Calculations on Ba2CdWO6 (I4/m) with DFT-r2SCAN (remark: doubtful) yield a CBM effective mass of 1.89 m₀.
Calculations on RbLiTlSb (#160) with DFT-HSE06 yield a calculated E_gap of 0.73 eV.
With DFT-HSE06, we obtain for InAl3Sb2P2 (#156) (under uniaxial strain of +0.5% in the [1-100] direction) an average lateral strain of -0.120 %.
With DFT-PBEsol, we obtain for Zr2AuAg (#65) a mean density of states in a window of roughly ±0.2 eV centred on EF of 0.975 states/eV per atom, an average band velocity magnitude at EF of 5.187 10⁵ m/s, a G_Hill of 40.94 GPa, an E_Hill of 111.2 GPa, a ħω_p (directional average) of 6.743 eV and a ⟨ρλ⟩ (orientational average) of 6.506 10⁻¹⁶ Ω m².
Calculations on Ba2BeN2 (#139) with DFT-PBEsol (remark: without LO-TO splitting) yield a highest-frequency Γ mode without LO–TO splitting of 1179 1/cm.
With DFT (LDA), we obtain for Sc2CAs (#194) an average volume per atom of 15.4 Å^3/atom.
With MACE-MPA-0 (machine-learned potential), we obtain for hexagonal Fe3Sn (+1.2% isotropic strain within the (0001) plane) (remark: without LO-TO splitting) a highest-frequency Γ mode without LO–TO splitting of 174 1/cm.
Calculations on W2CuPt (#123) with DFT-r2SCAN yield a density of 17.84 g/cm3, a mean nearest-neighbour distance of 2.661 Å, a cell length a of 3.763 Å, a c-axis lattice parameter of 4.118 Å and an average distance from the Cu site to its 12 nearest neighbors of 2.746 Å.
Calculations on Li2InAlS2Se2 (#1) with DFT-r2SCAN (remark: without LO-TO splitting) yield a highest-frequency Γ mode without LO–TO splitting of 426 1/cm.
Calculations on CuPt-type InAlP2 (at 1.5 GPa) with GW (G0W0 from PBEsol) yield a calculated minimum direct band gap of 2.409 eV. In the lab, Al0.5In0.5P (alloy, F-43m) shows a smallest direct gap of 2.61 eV (film, 6e+17 carriers per cm³, p-type cladding layer in laser structure, photoreflectance).
Calculations on TiW2O8 (#164) with HSE06+D3 yield a frequency of the lowest Γ-point optical mode (negative values denote imaginary frequencies) of 44.08 1/cm.
Calculations on ScSb3Se4Te2 (#6) with r2SCAN+D3(BJ) yield an average volume per atom of 28.3 Å^3/atom.
Calculations on HfTiP (#189) with DFT-r2SCAN yield a cell length a of 6.774 Å, a c-axis lattice parameter of 3.622 Å, a density of 8.907 g/cm3 and a mean nearest-neighbour distance of 2.586 Å.
With DFT-PBEsol, we obtain for NaInF2Cl2 (P4/mmm) an E_form of -1.92 eV/atom.
With r2SCAN+rVV10, we obtain for Ti3Co2Ni3 (#189) an average volume per atom of 12.4 Å^3/atom.
Calculations on NiPtCuAl (#47) (in the unit cell of AgPtCuAl) with DFT-r2SCAN yield a frequency of the lowest Γ-point optical mode (negative values denote imaginary frequencies) of 88.89 1/cm.
Calculations on Al4N3P (P3m1) with PET-OMat-S (machine-learned potential) yield an elastic modulus C44 of 75.07 GPa, an isotropic Poisson ratio (VRH) of 0.264, a Vickers hardness HV from an empirical formula of 12.04 GPa, a vL (polycrystal) of 9.141 km s⁻¹, a polycrystalline shear wave velocity of 5.177 km s⁻¹ and a θD from elastic constants of 736.0 K.
With BEEF-vdW, we obtain for In2SbGaAlAs5 (#8) (under uniaxial strain of +4.5% in the [001] direction) an energy difference ΔE with respect to the unstrained lattice of 8.566 meV atom⁻¹ and a uniaxial stress (tension positive) of 2.262 GPa.
Calculations on W2GeSi3 (P4mm) with DFT-r2SCAN yield an out-of-plane (c-axis) ρλ product of 44.34 10⁻¹⁶ Ω m².
With HSEsol, we obtain for NbAgCo4 (#216) a mean density of states in a window of roughly ±0.2 eV centred on EF of 0.504 states/eV per atom, a spin polarization near the Fermi level of -42.63 % and a highest spin moment of any atom of 2.028 μ_B.
Calculations on K2TaNbO6 (#44) (+2% isotropic strain within the (010) plane) with DFT-r2SCAN yield a d_max from O to its first coordination shell of 2.230 Å and an εzz (z normal to the (010) plane) of -0.984 %.
Calculations on Ge3Si2C (#156) with DFT (LDA) yield a θD from elastic constants of 484.1 K.
Calculations on ZrCu5Sb (#123) with DFT-r2SCAN yield a density of 7.812 g/cm3, a mean nearest-neighbour distance of 2.695 Å, a cell length a of 3.862 Å, a c-axis lattice parameter of 7.564 Å and an average distance from the Cu site to the atoms in its nearest-neighbour shell of 2.719 Å.
Calculations on NaIn3P2Te2 (P-4m2) (-3% biaxial strain in the (001) plane, other dimensions held) with CHGNet 0.3.0+D3(BJ) (machine-learned potential) (remark: without LO-TO splitting) yield a highest-frequency Γ mode without LO–TO splitting of 253 1/cm.